First-principles data

Rb2SiSb2 [Ibam]; r²SCAN+rVV10; magnetic moment 0.00 Bohr magnetons per atom
spinel Al2HgS4, (311) surface plane; r2SCAN; specific surface energy 0.51 J m-2